Computed values

According to ωB97M-V//ωB97X-D3(BJ), gaseous ZrHCl2 (name: dichlorohydridozirconium) has a weight of Zr-centered 4d orbitals in the vertical-ionization hole orbital of 70 %, a weight of Zr-centered 5s orbitals in the vertical-ionization hole orbital of 24 %, a fraction of the orbital vacated by vertical ionization not spanned by the occupied free-atom shells of 5 % and a r_rms (ionized orbital, vertical ionization) of 1.5 Å.
According to ωB97M-V//ωB97X-D3(BJ), gaseous ZrHF2 (name: difluorohydridozirconium) has a weight of Zr-centered 4d orbitals in the vertical-ionization hole orbital of 64 %, a weight of Zr-centered 5s orbitals in the vertical-ionization hole orbital of 30 %, a fraction of the orbital vacated by vertical ionization not spanned by the occupied free-atom shells of 4 % and a r_rms (ionized orbital, vertical ionization) of 1.6 Å.
According to ωB97M-V//ωB97X-D3(BJ), gaseous ZrH2Cl (name: chlorodihydridozirconium) (remark: a structure keeps a stray imaginary mode) has a weight of Zr-centered 4d orbitals in the vertical-ionization hole orbital of 69 %, a weight of Zr-centered 5s orbitals in the vertical-ionization hole orbital of 24 %, a fraction of the orbital vacated by vertical ionization not spanned by the occupied free-atom shells of 5 % and a r_rms (ionized orbital, vertical ionization) of 1.5 Å.
At the ωB97M-V//ωB97X-D3(BJ) level, gaseous Zr(OH)3 (name: trihydroxozirconium) shows a weight of Zr-centered 4d orbitals in the vertical-ionization hole orbital of 62 %, a weight of Zr-centered 5s orbitals in the vertical-ionization hole orbital of 34 % and a r_rms (ionized orbital, vertical ionization) of 1.6 Å.
At the ωB97M-V//ωB97X-D3(BJ) level, gaseous ZrF2(OH) (name: difluoro(hydroxo)zirconium) shows a weight of Zr-centered 4d orbitals in the vertical-ionization hole orbital of 62 %, a weight of Zr-centered 5s orbitals in the vertical-ionization hole orbital of 34 % and a r_rms (ionized orbital, vertical ionization) of 1.6 Å.